Simulation summary

monoclinic Cu2Ge3Te4 in C2/m; r2SCAN+rVV10; ⟨q_Bader⟩(Cu) 0.20 e; ⟨q_Bader⟩(Ge) 0.45 e; ⟨q_Bader⟩(Te) -0.43 e